First-principles data

We ran MACE-MPA-0+D3(BJ) (machine-learned potential) on hexagonal TiClI3 (P6_3mc) (at p = 6 GPa) and found that its lowest optical phonon at the zone centre (negative if imaginary) is -31.17 cm⁻¹.

When orthorhombic Cd2Mg2STe2Se (Amm2) is calculated with DFT-PBEsol, the lowest optical phonon at the zone centre (negative if imaginary) is 30.53 cm⁻¹.

When tetragonal PtV2Si2 (P4/mbm) is calculated with DFT-PBEsol, the lowest optical phonon at the zone centre (negative if imaginary) is 87.19 cm⁻¹, the resistivity from phonons at 300 K (in the basal plane) is 64.05 μΩ cm, the resistivity from phonons at 300 K (along c) is 49.45 μΩ cm, the electron-phonon coupling constant λ is 0.422 and the electrons' mean free path at 300 K is 3.344 nm.

We ran DFT-r2SCAN on rhombohedral Zn3S2Se (R3m) and found that its lowest optical phonon at the zone centre (negative if imaginary) is 56.48 cm⁻¹, its mean electronic relative permittivity is 5.707, its long-wavelength refractive index (mean over directions) is 2.389 and its birefringence (extraordinary less ordinary index) is 0.012.

We ran DFT-r2SCAN on rhombohedral LiSc2NbO6 (R3) and found that its lowest optical phonon at the zone centre (negative if imaginary) is 167.2 cm⁻¹.

We ran DFT-r2SCAN on hexagonal LaNiSn (P6_3/mmc) (remark: doubtful: it relaxed to a cell whose proportions differ from the given one's by over 8%) and found that its lowest optical phonon at the zone centre (negative if imaginary) is 51.26 cm⁻¹.

When tetragonal La6InAgZn4 (I4/mmm) (uniaxial strain ∥ [001]: +2.4%, transverse dimensions constant) is calculated with PET-OMat-S (machine-learned potential), the lowest optical phonon at the zone centre (negative if imaginary) is 27.35 cm⁻¹.

We ran PET-MAD-S 1.6 (machine-learned potential) on Pb3SnSTe3 (R3m) and found that its lowest optical phonon at the zone centre (negative if imaginary) is 25.37 cm⁻¹.